DFT results

formula	space group	system	functional	a [Å]	cell length c [Å]	volumetric mass density [g/cm3]	⟨d$_{NN}$⟩ [Å]	minimum first-shell distance around Na [Å]	d$_{max}$ from Na to its first coordination shell [Å]
hexagonal NaK$_5$Se$_3$	P$\bar{6}$2m	at p = 6 GPa	DFT (PBE)	8.465	4.051	3.008	2.944	2.650	2.650